Computed values

Within PBEsol+DMFT, intermetallic Mn₄Co₃Pt (space group P4/mmm, tetragonal) is found to have a computed band gap of 0.00 eV. Within rev-vdW-DF2, sulfur(IV) oxide (space group Aea2, orthorhombic) (uniaxial strain ∥ [010]: +2%) is found to have a hole mass (harmonic mean over directions) of 2.012 m_e, an energy relative to the unstrained cell of 0.092 meV/atom and a uniaxial stress, positive in tension of 0.299 GPa. Within HSE06+D3(BJ), Sc2Si4O11 (space group P-1) (+0.8% uniaxial strain along [100]) is found to have a computed band gap of 6.01 eV. the titanium ruthenium aluminum carbide Ti₄RuAlC₂ (space group P-6m2, hexagonal) was studied in PET-OMat-S (machine-learned potential), where its volume equals 13.4 Å³ per atom. Within MACE-MPA-0+D3(BJ) (machine-learned potential), LiH₃NBr (space group P2₁, monoclinic) is found to have an energy of formation of -0.97 eV per atom. intermetallic Pt₆Cu₃AlIn₂ (space group C2/m, monoclinic) was studied in HSE06 (remark: doubtful: it includes the strain energy of another functional's geometry), where its energy of formation equals -0.62 eV per atom. the niobium telluride Nb₂Te₉ (space group C2/c, monoclinic) was studied in rev-vdW-DF2, where its volume equals 31.9 Å³ per atom. Within HSE06, pyrochlore yttrium ruthenate (uniaxial strain ∥ [001]: -1%) (remark: doubtful: the cells may be in different spin or electronic states, so their differences needn't come from the stated change) is found to have a net moment of 0.00 μB per atom. intermetallic Ca₂NiCd₃Ga₄ (space group P-4m2, tetragonal) was studied in MACE-MPA-0 (machine-learned potential) (remark: without LO-TO splitting), where its top optical phonon equals 202 cm⁻¹. Hf₄BP₃ (space group Pm-3m, cubic) (external pressure of 4.5 GPa) was studied in r2SCAN, where its volume equals 16.5 Å³ per atom. Within EV93, the calcium uranium silicide CaUSi₄ (space group Cm, monoclinic) (remark: not the ground state) is found to have a density of states within about 0.4 eV of the Fermi level of 1.024 states/eV per atom, a spin polarisation near the Fermi level of 39.83 % and a largest spin moment on one atom of 2.189 μB. Within LDA, intermetallic NbIrGa₅ (space group P4/mmm, tetragonal) is found to have a volume of 15.9 Å³ per atom. intermetallic TaRuCu₄ (space group F-43m, cubic) was studied in r2SCAN, where its volume equals 12.5 Å³ per atom. MnGaAl3 (space group Imma) (-0.75% biaxial strain in the (001) plane) was studied in PBEsol, where its density of states within about 0.2 eV of the Fermi level equals 0.435 states/eV per atom, its spin polarisation near the Fermi level equals -3.33 %, its largest spin moment on one atom equals 0.612 μB, its energy relative to the unstrained cell equals 1.459 meV/atom and its mean in-plane stress, positive in tension equals -1.991 GPa. Within r2SCAN, intermetallic Pt₇Ni₂ (space group P-31m, trigonal) (collinear AFM, moments changing sign from one (11-20) plane to the next) is found to have a density of states within about 0.4 eV of the Fermi level of 0.908 states/eV per atom and a largest spin moment on one atom of 1.171 μB. Within r2SCAN, CsLi3Ta4O12 (space group Im-3) is found to have a computed smallest direct gap of 2.957 eV.